DFT results

rev-vdW-DF2 gives CH3NCNCH2 adsorbate on CoSi2(111), Si-terminated a shortest C–Si bond length between adsorbate and surface of 1.94 Å, a shortest C–Co bond length between adsorbate and surface of 2.06 Å, a shortest N–Si bond length between adsorbate and surface of 1.75 Å and a maximum C–N bond distance in the adsorbate of 1.46 Å.
rev-vdW-DF2 predicts that SiH3CH2CHCH2 adsorbed on the Ni/Si termination of NiSi(111) (remark: some starts fell apart, so it may be short-lived) has a shortest C–Si bond length between adsorbate and surface of 1.94 Å, a C–C bond length in the adsorbate of 1.54 Å, a C-Si bond length of the adsorbed species of 1.90 Å and a maximum Si–H bond distance in the adsorbate of 1.50 Å.